Computed values

* amorphous mixed oxide of indium, gallium and zinc in the atomic proportions 1:4:1, O atom (bonded to 1 In and 2 Ga; 3.93 Å from the defect) at interstitial H (charge +1; as a hydroxyl; nearest metals Ga at 2.3 Å, Zn at 2.4 Å, Zn at 2.4 Å, Ga at 2.7 Å and Ga at 3.0 Å): LAK on r²SCAN geometries (remark: such values missed their lab check; a learned potential made the glass) quadrupole coupling C_Q of ¹⁷O 4.49 MHz
* rhombohedral BaTiO3 (R3m), Y on Ti's site: HSE06 (remark: not checked against measurements) highest stable charge 1 e, lowest stable charge -1 e
* layered hexagonal AlN co-doped with 16.7 cat% Mg and 16.7 cat% Si, held flat, clamped to the wurtzite phase's (0001) plane at -2% biaxial strain, one quasi-random Al32Mg8Si8N48 cell: PBEsol (remark: not checked against measurements) energy relative to the wurtzite film 541.1 meV per formula unit
* Ru(EtCp)2 adsorbed on hydroxylated β-Ga2O3(010), with 5.8 terminal OH and 5.8 bridging OH per nm², coverage 0.73 per nm², intact: HSE06-D3//r²SCAN+rVV10 (remark: not checked against measurements) adsorption energy (negative if bound) -1.07 eV
* amorphous indium zinc oxide with an atomic In:Zn ratio of 1:5, Zn atom (bonded to 4 O; 3.10 Å from the defect) at an O vacancy with one H 2.6 Å away (charge +1; as H on metal; the missing O was bonded to 1 In and 3 Zn; the metals nearest to the vacant site are Zn at 2.4 Å, Zn at 2.6 Å, Zn at 2.7 Å, In at 2.9 Å and Zn at 3.1 Å): r2SCAN (remark: such values missed their lab check; a learned potential made the glass; includes a lasting rearrangement of the glass; the sign means little, as η is near 1) quadrupole coupling C_Q of ⁶⁷Zn 27.6 MHz, field-gradient asymmetry η 0.96
* H diffusion along the coincidence interface of Ru(0001) with Ta-terminated WC-type TaN(0001), matched at 16:13 surface cells, rotated by 13.9°, TaN strained by 2.2% and 2.2%: RPBE (remark: the same calculation in r2SCAN missed its lab check; an idealized interface) segregation energy from its most stable site in bulk Ru (negative if bound) -0.47 eV
* single cobalt adatom on Mo(110) whose surface layer is a quarter Au: transition-state theory on PBEsol with r²SCAN+rVV10's prefactor (remark: not checked against measurements; functionals disagree on its spin; the added element's arrangement is assumed) rate per path of hopping in the easiest direction (25 °C) 8e-07 s⁻¹, rate per path of hopping in the easiest direction (100 °C) 0.0043 s⁻¹, rate per path of hopping in the easiest direction (250 °C) 77 s⁻¹, rate per path of hopping in the easiest direction (400 °C) 17000 s⁻¹
* zinc(II) oxide, N_i, charge 0, spin 1/2, about Cs symmetry, nucleus: O with 4 Zn at 1.95 to 1.99 Å, 3.75 Å from the atom with the most spin, mean of 2 alike: PBEsol on HSE06 geometries isotropic ¹⁷O hyperfine coupling a -4.56 MHz, axial ¹⁷O hyperfine coupling b (A∥ = a + 2b) -1.54 MHz, quadrupole coupling eQVzz/h of ¹⁷O 1.18 MHz, net spin on the atom (in its Voronoi cell) 0.009 electrons
* dissociation of adsorbed Co(CO)3(NO) into adsorbed Co(CO)2(NO) and CO on mixed Al/Co-terminated CoAl(110) precovered with 14.3 aluminum atoms per nm², 0.91 nm² cell: harmonic transition-state theory on rev-vdW-DF2 (remark: this method missed its lab check on clean surfaces' barriers; the surface itself rearranges; the layer rearranges into a lower form than its reference; an adsorbed state may be short-lived; only an estimate, as no saddle converged; may be too fast, as any rise to the separated fragments isn't counted) log10 of the forward rate constant in s⁻¹ (200 °C) 8.8, log10 of the forward rate constant in s⁻¹ (300 °C) 9.6, log10 of the forward rate constant in s⁻¹ (400 °C) 10.1
* the gas-phase dissociative ionization e⁻ + CrO2(NEtMe)2 → CrO2(NEtMe)⁺ (rearranged) + NEtMe + 2 e⁻: PBE0-D3(BJ)//ωB97X-D3(BJ) (remark: not checked against measurements; the double hybrid and the other functionals disagree; a ground state's spin is unsure) thermochemical threshold energy at 0 K 10.74 eV
* amorphous-phase TiSi2O6, one Ar atom, at one cell's bottleneck, in a ring of 3 Ti, 4 Si and 7 O atoms, centred 2.19 Å from the nearest atom of the undisturbed glass, closest contact Ar to O 2.59 Å: transition-state theory on r²SCAN+rVV10 (remark: not checked against measurements; a learned potential made the glass; uncertain by an order of magnitude or more; a real film may be far more permeable) log10 of the permeability in mol/(m s Pa) (that cell's, dilute gas, 25 °C) -38.8, log10 of the permeability in mol/(m s Pa) (that cell's, dilute gas, 200 °C) -29.6, log10 of the permeability in mol/(m s Pa) (that cell's, dilute gas, 400 °C) -25.0, log10 of the permeability in mol/(m s Pa) (that cell's, dilute gas, 900 °C) -20.2
* Al–O bond cleavage in the aluminum silicate cluster model Al(OH)2(H2O)–OSi(OH)3 by aqueous H2O2 with the reagent's O–O bond left intact, 3 further explicit waters, etchant at 1 mol/L, a path on which the metal first binds the new group: ωB97M-V/C-PCM//B3LYP-D4 (remark: this method missed its lab check; includes the metal's uptake of water; the metal may hold too few waters; forms with a further bridge, which can be much lower, were left out) Gibbs energy of the third transition state relative to the separated reactants (H transfer, 25 °C) 35.0 kJ/mol
* cubic zinc blende AlN with P replacing 8.33% of the anions, stress-free, Al48P4N44 cell: PBEsol (remark: not checked against measurements) energy relative to the wurtzite phase 42.2 meV per formula unit
* the aqueous cleavage of the Ga-O bond of Ga(OH)2(H2O)-OIn(OH)2(H2O) (a cluster model of an oxide of In, Ga, Zn or Sn, such as IGZO or ITO) by HCl, 3 further explicit waters, etchant at 1 mol/L, its parts already together, a path on which the metal first binds the new group: ωB97M-V/C-PCM//B3LYP-D4 (remark: this method missed its lab check; the metal has fewer neighbors than in many solids, so may react far more easily than its film; the metal may hold too few waters; ωB97M-V's barriers on metals are below measured ones; forms with a further bridge, which can be much lower, were left out) Gibbs energy barrier at 25 °C (largest rise from the reactants or any minimum reached first) 29.5 kJ/mol, log10 of the Eyring rate per bond in s⁻¹ (25 °C, 1 mol/L of preassociated etchant) 7.6
* C transport along the (10-13)/[1-210] symmetric tilt grain boundary in hexagonal close-packed Ru: PBEsol (remark: the same calculation in r2SCAN missed its lab check) energy of the substitutional C above the most stable state of C there 2.84 eV, energy of the interstitial C above the most stable state of C there 0.00 eV
* gas-phase dissociative ionization e⁻ + Ta(vinyl)Cl4 → Ta(vinyl)Cl3 + Cl⁺ + 2 e⁻: CCSD(T)//ωB97X-D3(BJ) (remark: not checked against measurements) thermochemical threshold energy at 0 K 16.66 eV
* Br atom transfer from adsorbed SiHBr2 to the Si-terminated Mo5Si3(110) surface, leaving SiHBr*: rev-vdW-DF2 (remark: not checked against measurements) reaction energy (each species adsorbed separately) -0.38 eV
* amorphous gallium zinc oxide with an atomic Ga:Zn ratio of 2:1, Ga atom (bonded to 5 O; 3.51 Å from the defect) at an O vacancy holding two H (charge +2; as one H on metal and a hydroxyl; the missing O was bonded to 2 Ga and 1 Zn; nearest metals Ga at 1.7 Å, Zn at 2.0 Å, Ga at 2.5 Å, Zn at 2.9 Å and Ga at 3.1 Å): r2SCAN (remark: not checked against measurements; a learned potential made the glass; includes a lasting rearrangement of the glass; without the cell's charged background, about 0.2 eV higher per unit of positive charge; with the core hole its sign may differ) initial-state Ga 1s binding-energy shift (relative to its element's mean in the defect-free film) 0.03 eV, initial-state Ga 1s binding-energy shift (relative to the same atom without the defect) 0.05 eV
* amorphous-phase InGaZnO4, reaction Ga-O + H2O → Ga-OH + H-O of one molecule with one Ga-O bond, at one 1.91 Å bond picked for a low transition state, with the attacked Ga bonded to 5 O, and the leaving O to 2 Ga and 1 In at angles of 104° and 105° to the bond: r²SCAN+rVV10 (remark: not checked against measurements; a learned potential made the glass; other bonds change too; the search is unsure in glasses with a metal) energy of the molecule beside the bond before it reacts (relative to the free gas and the empty glass) -1.22 eV
* gaseous Te(SiMe3), name: (trimethylsilyl)tellurium: binary-encounter-Bethe (BEB) theory on G0W0 levels//ωB97X-D3(BJ) (remark: this method missed its lab check) peak total electron-impact ionization cross section 19.2 Å²
* H loss from Si2H6* to form SiH3SiH2* and H* on the Si-terminated (112) facet of tetragonal-phase WSi2 already carrying 14.5 Si adatoms per nm², 1.24 nm² cell: optB88-vdW//rev-vdW-DF2 (remark: the same calculation in rev-vdW-DF2 missed its lab check on clean surfaces' barriers; the surface itself rearranges; the layer rearranges into a lower form than its reference; an adsorbed state may be short-lived; the search may have missed a lower arrangement of the layer) activation barrier from the adsorbed reactant 0.37 eV
* amorphous-phase GeSe, one H2O molecule, at one cell's bottleneck, centred 1.66 Å from the nearest atom of the undisturbed glass, closest contact H to Se 2.19 Å: r²SCAN+rVV10 (remark: a learned potential made the glass; a lower path may be missing) length of the hop over the barrier 3.7 Å, largest net move of an atom of the glass in the hop over the barrier 1.3 Å, barrier of that single hop from its shallower side (at coarser settings) 0.26 eV, barrier of that single hop from its deeper side (at coarser settings) 0.88 eV
* adsorbate-free β-Si3N4(0001), Mo atom (in C5MoO5; bonded to 5 C, and to N and Si of the surface) of reacted Mo(CO)6 (split into C5MoO5 (on N and Si) and CO (on N and Si)), coverage 0.67 per nm²: PBEsol ΔSCF on r²SCAN+rVV10 geometries (remark: its lab check passed, but had no case like this; the surface is metastable, as it has a lower form; its calibration, in a metal, may not carry over; other products may be lower; less sure for a transition metal in a compound) core-level Mo 3d5/2 binding energy (from the vacuum level of the adsorbate-free surface, calibrated to one measured line) 233.85 eV
* gas-phase reaction Hf(NH2)Cl3 + NH3 → Hf(NH2)2Cl2 + HCl: transition-state theory with Eckart tunneling on PBE0-D3(BJ)//ωB97X-D3(BJ) (remark: the same calculation in ωB97M-V missed its lab check on rates) log10 of the rate constant in cm³ molecule⁻¹ s⁻¹ (100 °C, high-pressure limit) -25.4, log10 of the rate constant in cm³ molecule⁻¹ s⁻¹ (200 °C, high-pressure limit) -22.9, log10 of the rate constant in cm³ molecule⁻¹ s⁻¹ (300 °C, high-pressure limit) -21.1, log10 of the rate constant in cm³ molecule⁻¹ s⁻¹ (400 °C, high-pressure limit) -19.9
* hydroxylated hexagonal La2O3(0001) (10.0 OH/nm²), surface O atom (bonded to H and 3 La; donating an H bond to O; 0.1 Å below the adsorbate-free surface's top heavy atom) beside the adsorbed product of the step O-H* + O-Hf(C5H5)(NMe2)2* → (O)2Hf(C5H5)(NMe2)* + HNMe2 (earlier: HfCp(NMe2)3 binds at O-H and loses NMe2 as HNMe2), coverage 0.83 per nm²: r²SCAN on r²SCAN+rVV10 geometries (remark: one of several forms of this termination; the surface is metastable, as it has a lower form; the product may have lower forms; a little less sure, as it converged slowly) Bader charge of O (with the core hole, counting its charge) -0.87 e
* a Si dangling bond (backed by three O) near the interface of SiO2 on Si(110), 4.3 Å into the amorphous SiO2 from interface 2, total charge 0, reaction: Si• + H2O → Si-OH + H: r²SCAN+rVV10 (remark: one path at one site in one model; an end point may not be fully relaxed; the path dips below its end; not checked against measurements) energy of the final state relative to the neutral dangling bond alone and H2O in the gas -0.78 eV
* NiCp(NO) adsorbed on Al/Ni-terminated NiAl(110) precovered with 12.8 Al per nm², 0.94 nm² cell: optB88-vdW//rev-vdW-DF2 (remark: the same calculation in rev-vdW-DF2 missed its lab check on clean surfaces; the surface itself rearranges) adsorption energy (negative if bound) -3.58 eV
* clean Ge(001)-2×1, band of the symmetric B-H stretch of BH2 bonded to two Ge (one mode per cell) at the reacting site after the step BH3(g) → BH2* + H* (at the two atoms of one dimer (bare Ge and bare Ge)), 2.6 nm² cell: PBEsol (remark: not checked against measurements; other bonds also changed, which the equation doesn't show; the product may have lower forms; rough, from few k-points) infrared intensity (per cell, summed over both in-plane directions) 0.4 km/mol
* regular Si-O bond adjacent to the SiO2/4H-SiC(11-20) interface, 0.2 Å into the 4H-SiC from interface 1, total charge 0, reaction: Si-O + H2O → Si-OH + H-O: RPBE + transition-state theory with a kT/h prefactor (remark: one path at one site in one model; may include a change elsewhere in the stack; the products have a lower arrangement; not checked against measurements) log10 of the zero-point-corrected reverse rate per second (at 125 °C) -5.6, log10 of the zero-point-corrected reverse rate per second (at 400 °C) 2.2
* clean monoclinic HfO2(001) slab, Ge atom (bonded to 4 H) of intact adsorbed GeH4, coverage 0.95 per nm²: HSE06 ΔSCF on r²SCAN+rVV10 geometries (remark: not checked against measurements; the surface is metastable, as it has a lower form; a 3p hole stands in for the 3d one; at best metastable, as a reacted form is lower) core-level Ge 3d5/2 binding-energy shift (relative to Ge bonded to 4 H in gaseous GeH4) -0.10 eV
* NbSi2 (P6222), Al migration by the vacancy mechanism, on Si's site, paired with a vacancy of Si, rich limits set by the pure elements or spontaneous vacancies, ignoring other compounds: optB86b-vdW on r²SCAN geometries (remark: the same calculation in r2SCAN missed its lab check; diffusion in real samples may be far faster) activation energy of diffusion with equilibrium vacancies (Nb-rich) 2.38 eV, activation energy of diffusion with equilibrium vacancies (Si-rich) 3.18 eV
* pristine Ni(111) slab, band of the symmetric Mo-O stretch of O bonded to Mo and Ni (one mode per cell) at the reacting site after the step MoO2Cl2 → MoO2Cl* + Cl*, 0.8 nm² cell: r²SCAN+rVV10 (remark: such values missed their lab check in r2SCAN+rVV10; the product may have lower forms) harmonic wavenumber 839 cm-1